DFT results

Within r2SCAN+U+rVV10, SnCr₂Rb₃Br₉ (P3̄m1, No. 164) is found to have a states at Fermi level with spin-orbit coupling of 0.09 per eV per atom. Zn₆Sr (Pnma, No. 62) was studied in DFT (r2SCAN), where its mean Bader basin volume (Sr) equals 17.6 Å³ and its mean Bader basin volume (Zn) equals 17.3 Å³. CaMn₂P₂O₈ (C2/c, No. 15) was studied in r2SCAN+U, where its mean Bader charge (Ca) equals 1.67 e, its mean Bader charge (Mn) equals 1.58 e, its mean Bader charge (P) equals 3.87 e and its mean Bader charge (O) equals -1.57 e. Sr3P2S8 (P-3m1) was studied in r2SCAN shifted to the HSE06 gap, where its calculated onset above band gap equals 0.96 eV, its onset of direct absorption at 10 per μm equals 4.40 eV, its direct absorption at 589 nm equals 0.00 per μm and its efficiency of an ideal solar cell 0.5 μm thick by direct absorption equals 0.9 %. Within DFT (r2SCAN), LaRhSi (Pnma) is found to have an absorption of a small sphere in water (400 to 700 nm) of 12 μm²/μm³ and an absorption of a small sphere in water (700 to 1350 nm) of 5.0 μm²/μm³. Within r2SCAN+rVV10, Bi₂SnSr (P4/mmm, No. 123) is found to have a states at the Fermi level per eV per atom of its element (Sr 4d) of 0.28, a states at the Fermi level per eV per atom of its element (Sn 5s) of 0.094, a states at the Fermi level per eV per atom of its element (Sn 5p) of 0.63, a states at the Fermi level per eV per atom of its element (Bi 6s) of 0.043 and a states at the Fermi level per eV per atom of its element (Bi 6p) of 0.52. NiCuTeO₆ (P4₂nm, No. 102) was studied in r2SCAN+U, where its electron effective mass equals 1.20 electron masses. Ga₂RuCo (P4/mmm, No. 123) was studied in DFT (r2SCAN), where its absorption of a small sphere in water (400 to 700 nm) equals 19 μm²/μm³ and its absorption of a small sphere in water (700 to 1350 nm) equals 6.2 μm²/μm³. ZnNa₂Rb₃F₉ (P3̄m1, No. 164) was studied in DFT (r2SCAN), where its mean spins with what they induce (Zn) equals 1.23 μB. Pd₄TiSc (Cmcm, No. 63) was studied in DFT (r2SCAN), where its field gradient Vzz (Sc) equals 1.80 ×10²¹ V/m², its field gradient's asymmetry (Sc) equals 0.54, its quadrupole coupling size (Sc) equals 9.57 MHz, its highest NQR line (Sc) equals 1.99 MHz, its field gradient Vzz (Ti) equals -2.33 ×10²¹ V/m² and its field gradient's asymmetry (Ti) equals 0.57. Within DFT (r2SCAN), Rh₆TiGe (P4/mmm, No. 123) is found to have a quadrupole coupling size (Ge) of 1.15 MHz and a highest NQR line (Ge) of 0.192 MHz. Within DFT (r2SCAN), Zr4MnRh3 (P4/mmm) is found to have a nearest neighbours (Zr–Rh) of 2.80 Å and a nearest neighbours (Zr–Mn) of 2.90 Å. GaAcS₃ (C2/m, No. 12) was studied in hybrid DFT (HSE06), where its calculated band gap equals 2.76 eV. Within r2SCAN shifted to the HSE06 gap, PmCmV₂O₈ (I4̄m2, No. 119) is found to have a refractive index at long wavelengths of 2.02, an electronic permittivity of 4.10, a refractive index at 589 nm of 2.07, a birefringence at long wavelengths of 0.150, a birefringence at 589 nm of 0.161 and a Abbe number of 30. Ti₄Cr₂Ba₂O₁₃ (C2/m, No. 12) was studied in r2SCAN+U, where its elastic constant (C44) equals 86.5 GPa, its elastic constant (C55) equals 58.0 GPa, its elastic constant (C66) equals 83.7 GPa, its elastic constant (C15) equals 1.9 GPa, its elastic constant (C25) equals 8.3 GPa and its elastic constant (C35) equals 10.5 GPa. Sc₂Te₃ (P1̄, No. 2) was studied in hybrid DFT (HSE06), where its calculated band gap equals 0.76 eV. Within DFT (r2SCAN), AlMn (R3̄m, No. 166) is found to have a volume of 14.1 Å³ per atom. Within r2SCAN+rVV10, C9H12ClN3O3Zn (P-1) is found to have an energy above hull of 196 meV/atom, a cohesive energy of 4.62 eV/atom and a density of 1.79 g/cm³. CuPd₅Sb (P4/mmm, No. 123) was studied in DFT (r2SCAN), where its formation energy equals -0.23 eV per atom. Within DFT (r2SCAN), OsPuB₄ (Cmmm, No. 65) is found to have a mean Bader basin volume (Pu) of 16.2 Å³, a mean Bader basin volume (Os) of 14.7 Å³ and a mean Bader basin volume (B) of 7.7 Å³. Within r2SCAN+U shifted to the HSE06 gap, Ba2CoTeO6 (C2/m) is found to have a refractive index at long wavelengths of 1.98, an electronic permittivity of 3.92, a refractive index at 589 nm of 2.02, a birefringence at long wavelengths of 0.010, a birefringence at 589 nm of 0.010 and a Abbe number of 33. AgLaC (C2/m, No. 12) was studied in DFT (r2SCAN), where its states at the Fermi level equals 0.44 per eV per atom. Within DFT (r2SCAN), La2Au4InSn3 (P-4m2) is found to have a mean Bader charge (La) of 1.61 e, a mean Bader charge (Au) of -1.10 e, a mean Bader charge (In) of 0.39 e and a mean Bader charge (Sn) of 0.26 e. Within DFT (r2SCAN), W₂CuYbO₈ (P2/c, No. 13) is found to have a magnetic moment of 0.08 μB per atom.